Computed values

ZnCd3O4 in P-43m, neutral Cd vacancy, 32-atom cell / DFT (PBE) / average outward breathing displacement of the defect's nearest neighbours: 0.195 Å / maximum atomic displacement in the host lattice: 0.204 Å
orthorhombic palladium disulfide, two-dimensional (2D) nanosheet, 1-layer-thick film / rev-vdW-DF2 / CBM depth below vacuum: 4.50 eV
Zr12MnNiTe4 in P-62m / DFT (PBE) / DOS within ~0.4 eV of EF: 0.798 states/eV per atom / G_Hill: 58.95 GPa / VRH Young's modulus: 150.8 GPa / elastic stiffness coefficient c11: 188.5 GPa / elastic stiffness coefficient c12: 82.61 GPa / elastic stiffness coefficient c13: 76.78 GPa
(0 1 0) Al₃PAsSb surface in Cm, No. 8, film thickness 6.1 Å / DFT (LDA) (remark: doubtful: it includes the strain energy of another functional's geometry) / specific surface energy: 0.89 J/m2
(112̄0) ordered Ga₀.₄Al₀.₆As surface in Cm, No. 8, film thickness 6.0 Å / PET-MAD-S 1.6 (machine-learned potential) / specific surface energy: 0.83 J/m2
Pt2GeSi in P21/c, (001) surface, 7.3 Å film / DFT (LDA) / DOS within ~0.2 eV of EF: 0.360 states/eV per atom
(0 0 1) B1 lead(II) sulfide surface, film thickness 12.0 Å / DFT (PBE) / specific surface energy: 0.15 J/m2
WTiO₄ (tungsten titanium oxide) in Cmmm, No. 65, (0 1 0) face, film thickness 10.3 Å / PET-OMAD-S (machine-learned potential) / specific surface energy: 1.00 J/m2
intermetallic Sr₁₁In₃Al₄ in Fm3̄m, No. 225 / WC / DOS within ~0.4 eV of EF: 0.727 states/eV per atom
GeSi₁₁ in P3m1, No. 156 / DFT (PBE) / lattice parameter along the a axis: 3.873 Å / length of lattice vector c: 19.20 Å
IrPd2NiGe2 in P21/m / DFT (PBE) (remark: without LO-TO splitting) / ω_max(Γ): 272 cm-1
(1 0 0) ordered GaP₀.₄As₀.₆ surface in Imm2, No. 44, film thickness 7.9 Å / DFT (PBEsol) / CBM depth below vacuum: 4.12 eV
Rb₄SrMgZn₂F₁₂ in I4/mmm, No. 139 / PBE+D4 / average electron effective mass: 0.57 mₑ
GeSSe, Ga substituting for Ge (next to 2 S and 4 Se) in a sheet, 1 in 16 / r2SCAN+D3(BJ)-ATM / work function: 6.07 eV
(0001) magnesium metasilicate ilmenite surface, film thickness 18.3 Å / HSE06@PBE / ionization potential: 6.29 eV
intermetallic Mg₂Al₅ in I4/mmm, No. 139, substitutional Cd impurity at the Mg site (Cd_Mg), 1-in-10 replacement / DFT (PBE) (remark: doubtful: it includes the strain energy of another functional's geometry) / substitutional energy: 0.20 eV